According to HISS, NbHf2Te6 (space group P-31m, #162) (remark: doubtful: it includes the strain energy of another functional's geometry) has a mixing energy relative to HfTe2 and NbTe2 in the P-3m1 structure of 56.47 meV per atom.